Calculated properties

We ran MACE-MPA-0 (machine-learned potential) on InAuYLi [F-43m, cubic] and found that its formation energy from the elements is -0.63 eV atom⁻¹.

We ran DFT (r2SCAN) on PbSn2S3 [P-3m1] (remark: without LO-TO splitting) and found that its highest-frequency Γ mode without LO–TO splitting is 235 cm^-1.